Computed values

Mg3Cd4Se7 (R3m) | hybrid DFT (HSE06) | energy of formation: -1.04 eV/atom
FeRhPtAu5 (Pmm2) | DFT (r2SCAN) | energy of formation: 0.06 eV/atom
LuFeSi (P4/nmm) | PET-OMat-S (machine-learned potential) | energy of formation: -0.64 eV/atom
CoPt2Cu (P4/mmm) | BEEF-vdW | energy of formation: -0.12 eV/atom
TaIrCoCu (F-43m) | DFT (PBEsol) | energy of formation: -0.24 eV/atom
Ba3Ag3Cd2GaGe6 (F222) | optB88-vdW (remark: doubtful: it includes the strain energy of another functional's geometry) | energy of formation: -0.40 eV/atom
In2Al2P3Sb (R3m) | DFT (PBEsol) | energy of formation: -0.23 eV/atom
Ta3Hf4 (I4/mmm) | hybrid DFT (HSE06) | energy of formation: 0.25 eV/atom
WCo (Pmma) | hybrid DFT (HSE06) | energy of formation: 0.51 eV/atom
Nb3P2 (P4/mbm) | hybrid DFT (HSE06) | energy of formation: -0.90 eV/atom
Ti3Ni4 (I4/mmm) | hybrid DFT (HSE06) | energy of formation: -0.32 eV/atom
GaIn3N2Sb2 (Pm) | r2SCAN+rVV10 | energy of formation: -0.05 eV/atom